compound  system  theory  remark  activation barrier (largest rise from a minimum to a saddle) [eV]  transition-state energy (relative to the separated reactants) [eV]  reverse barrier (largest rise from a minimum to a saddle) [eV]
amorphous SiO2 with 4.1 × 10¹⁴ OH groups/cm²  reaction O-H* + WF6 → O-WF5* + HF (first ligand exchange), computational cell spanning 1.45 nm^2  HSE06-D3(BJ)//r²SCAN+rVV10  r2SCAN+rVV10 missed its lab check on barriers; one patch of a glass that a learned potential made  0.75  0.10  0.51